Computed values

GGA-PBE gives NaO8Ta3 in Pmmn, No. 59 (remark: doubtful) a hole eff. mass (directional harmonic avg.) of 2.679 m_0.

GGA-PBE gives BrCd4PTe2 in Pmm2, No. 25 (under uniaxial strain of +2.4% in the [100] direction, other dimensions fixed) a hole eff. mass (directional harmonic avg.) of 0.333 m_0, an energy relative to the unstrained structure of 3.463 meV/atom and an axial stress under uniaxial loading (tensile positive) of 1.366 GPa.

PBE+D3 predicts that Al8Se5S3 in Pm (+2.4% biaxial strain in the (001) plane, other dimensions held) has a hole eff. mass (directional harmonic avg.) of 0.477 m_0.

GLLB-SC predicts that BiKLi6O6 in R-3m, No. 166 (uniaxial strain ∥ [1-100]: +0.5%) (remark: doubtful) has a hole eff. mass (directional harmonic avg.) of 1.750 m_0.

rev-vdW-DF2 gives ordered GeS0.25Se0.75 in Pm, No. 6 a hole eff. mass (directional harmonic avg.) of 0.519 m_0.

GGA-PBE gives YIn2AlO6 in R3 (-0.8% uniaxial strain along [0001]) a hole eff. mass (directional harmonic avg.) of 2.027 m_0, an energy relative to the unstrained structure of 0.423 meV/atom and an axial stress under uniaxial loading (tensile positive) of -1.369 GPa.

GGA-PBEsol gives BiLiSeTe in Pmn21, No. 31 a hole eff. mass (directional harmonic avg.) of 0.585 m_0.

LAK predicts that Cd5MgS5Se in P3m1, No. 156 has a hole eff. mass (directional harmonic avg.) of 0.525 m_0.

GGA-PBEsol gives Mg4SnGeSi2N8 in P1 (+1% uniaxial strain along [001]) a hole eff. mass (directional harmonic avg.) of 1.706 m_0, an energy relative to the unstrained structure of 0.666 meV/atom and an axial stress under uniaxial loading (tensile positive) of 1.801 GPa.

GGA-PBEsol gives ordered In0.5Al0.5N in P3m1, No. 156 (uniaxial strain ∥ [0001]: +1.5%) a hole eff. mass (directional harmonic avg.) of 0.358 m_0, an energy relative to the unstrained structure of 2.319 meV/atom and an axial stress under uniaxial loading (tensile positive) of 3.910 GPa.

mBJ gives ordered ZnS0.75Te0.25 in Cm, No. 8 (remark: doubtful) a hole eff. mass (directional harmonic avg.) of 0.470 m_0.

GGA-PBEsol gives AgSScSe in Cc, No. 9 (remark: doubtful) a hole eff. mass (directional harmonic avg.) of 1.113 m_0.